Computed values

PBE gives a (11$\bar{2}$0) slab of CuPt-ordered InAs$_{0.5}$Sb$_{0.5}$ (film thickness 4.5 Å) a VBM depth below vacuum of 4.85 eV.

PBE predicts that the (010) surface of Ge3SSeTe [Cm] (10.0 Å film) has a VBM depth below vacuum of 4.98 eV.

PBE gives a sheet of ScInSb2Te6 (remark: doubtful) a VBM depth below vacuum of 4.78 eV.

HSE06@PBE predicts that a (10$\bar{1}$0) surface slab of GaN (thickness ~8 Å, In replacing the outermost Ga atoms) has a VBM depth below vacuum of 5.55 eV.

PBEsol gives a nanosheet of SnPtSe$_{2}$S$_{2}$ a VBM depth below vacuum of 5.44 eV.

PBE+D3(BJ) predicts that a nanosheet of orthorhombic Au$_{2}$SO$_{4}$ [Fddd] (1-layer-thick film) has a VBM depth below vacuum of 5.85 eV.

LDA gives a nanosheet of monoclinic ordered W$_{0.5}$Mo$_{0.5}$S$_{2}$ [Cm] (2 layers thick) (remark: doubtful) a VBM depth below vacuum of 5.36 eV.

SCAN predicts that a sheet of MgAl2H8 [P-3m1] (1 layer) has a VBM depth below vacuum of 8.19 eV.

PBE predicts that a (10$\bar{1}$0) slab of rhombohedral ordered Si$_{0.5}$Ge$_{0.5}$ [R$\bar{3}$m] (H-capped slab of thickness 3.4 Å) has a VBM depth below vacuum of 5.23 eV.

r2SCAN gives a (001) slab of alpha-cristobalite SiO$_{2}$ [P4$_{1}$2$_{1}$2] (film thickness 7.1 Å) a VBM depth below vacuum of 8.36 eV. As measured, SiO2 (amorphous) has an ionisation energy of 9.4 eV.

HSE06@PBE gives a nanosheet of monoclinic Ge$_{5}$SiAsP$_{5}$ [Cm] (1-layer-thick film) (remark: doubtful) a VBM depth below vacuum of 5.97 eV.

r2SCAN+rVV10 predicts that a nanosheet of orthorhombic GeAsSe [Pnna] (2 layers thick) has a VBM depth below vacuum of 5.87 eV.

revPBE+D3(BJ) predicts that a nanosheet of orthorhombic Sb$_{2}$Te$_{3}$ [Pnma] (2 layers thick) has a VBM depth below vacuum of 4.42 eV.

PBE predicts that a (010) slab of monoclinic Sn$_{2}$CdSeTe$_{2}$ [P2$_{1}$/m] (film thickness 8.8 Å) has a VBM depth below vacuum of 4.76 eV.

PBEsol gives the (010) surface of Al3AsSb2 [Imm2] (6.3 Å film) a VBM depth below vacuum of 5.10 eV.

PBE0@PBE gives the (0001) surface of beta-Ge3N4 [P63/m] (6.2 Å film) a VBM depth below vacuum of 7.45 eV.

r2SCAN+D3(BJ) gives a nanosheet of monoclinic ordered GaTe$_{0.5}$Se$_{0.5}$ [Cm] (4 layers thick) (remark: doubtful) a VBM depth below vacuum of 5.14 eV.

PBEsol predicts that a (100) slab of orthorhombic MgSiN$_{2}$ [Pna2$_{1}$] (film thickness 5.3 Å) has a VBM depth below vacuum of 4.88 eV.

r2SCAN predicts that a nanosheet of Ga$_{3}$Se$_{2}$S has a VBM depth below vacuum of 6.22 eV.

PBE+D3 predicts that a sheet of SnHgSe2 [Cm] (2 layers) has a VBM depth below vacuum of 5.39 eV.

PBE predicts that a (010) slab of monoclinic ordered Hf$_{0.5}$Zr$_{0.5}$O$_{2}$ [P2$_{1}$/m] (film thickness 7.1 Å) has a VBM depth below vacuum of 5.87 eV.

r2SCAN+SOC predicts that a (110) slab of tetragonal ordered Ga$_{0.5}$Al$_{0.5}$N [P4/mmm] (film thickness 12.4 Å) has a VBM depth below vacuum of 4.42 eV.

PBE predicts that a (010) slab of orthorhombic Ta$_{2}$O$_{5}$ [Pmmn] (film thickness 19.7 Å) has a VBM depth below vacuum of 5.60 eV.

PBE gives a (100) slab of orthorhombic Sc$_{2}$AlN$_{3}$ [Cmc2$_{1}$] (film thickness 16.0 Å) a VBM depth below vacuum of 2.30 eV.